Simulation summary

ZnBeGe2N4 in Pc was studied in r2SCAN meta-GGA, where its computed smallest direct gap equals 3.06 eV.
The (30-1) surface of Be2Sn2As3P in C2 was studied in r2SCAN meta-GGA, where its surface energy equals 0.9 J m-2.
face-centered tetragonal In was studied in r2SCAN meta-GGA, where its relative spread of the superconducting gap over the Fermi surface (r2SCAN, with any SOC correction) equals 36 %, its intrinsic London penetration depth from r²SCAN, with any correction for spin-orbit coupling equals 27 nm, its coherence length ξ of the defect-free superconductor from r2SCAN, with any correction for spin-orbit interaction equals 230 nm, its r2SCAN λ⟨ω²⟩ with spin-orbit correction where applied equals 52 meV² and its r2SCAN logarithmically averaged phonon energy ħω_log, with the spin-orbit coupling correction if any equals 5.0 meV.
Within r2SCAN+DMFT at 600 K with U = 0.5 eV, J = 0.1 eV and a fixed double counting, Fe3Co5 intermetallic in Cmmm (u: 0.5, j: 0.1, double counting: fixed, bands: r2scan, kelvin: 600) is found to have a resistivity change with the assumed scattering rate scaled by 0.1 of 82 %.
Within r2SCAN+rVV10, the (0 0 1) surface of Cu2MgGeTe4 in I-42m is found to have an ionization potential (IP) of 4.9 eV.
barium zinc beryllium oxide (BaZnBe2O4) in P-62c was studied in G0W0@r2SCAN, with spin-orbit coupling where it matters, at 300 K, where its G0W0 electron density-of-states effective mass equals 0.64 m_0.
gallium telluride (Ga7Te10) in R32 was studied in r2SCAN, without spin-orbit coupling, over all directions, where its average electron effective mass equals 1.32 m_0.
Within r2SCAN+rVV10, CaSc2O4 in Pnma is found to have an energy separation to the next conduction band at the CBM of 0.52 eV, a minimum energy spacing between the highest and second-highest valence bands near the band edge of 0.00 eV, a hole effective mass in the lightest direction of 1.42 m_0, a maximum eigenvalue of the hole effective-mass tensor of 4.68 m_0, a magnitude of the exchange splitting of the valence band edge of 0.00 eV and an energy separation between the highest and second-highest valence bands at the VBM k-point of 0.10 eV.